{"formula": "α-cristobalite SiO2(101) with 4.9 F per nm²", "case": "etch step (*O)SiF3 + COF2(g) → *OCOF + SiF4(g) (COF2 breaking the last Si-O back bond; once the site has reacted with 2 HF), 1.63 nm² cell", "xc": "HSE06-D3(BJ)//r2SCAN+rVV10 with a CCSD(T) cluster correction", "remark": "not checked against measurements; a better way to the gas may need less", "desorption energy of the gas-phase product [eV]": 0.26}